Computed values

Within r2SCAN ΔSCF on r2SCAN+rVV10 geometries, a surface Zn atom (bonded to 3 O, and to Cl of the adsorbate; 1.3 Å below the adsorbate-free surface's top heavy atom; one of 2 alike) beside the adsorbed product of the step O-H* + HfCl4 → O-HfCl3* + HCl on hydroxylated wurtzite ZnO(0001) surface with 5.6 OH per nm² in bridge sites (adsorbate coverage of 0.92 per nm²) (remark: its lab check passed, but had no case like this; the slab has an unscreened polarization field; the product may have lower forms) is found to have a core-hole screening contribution to the Zn 2p3/2 BE shift relative to the substrate signal of 0.05 eV.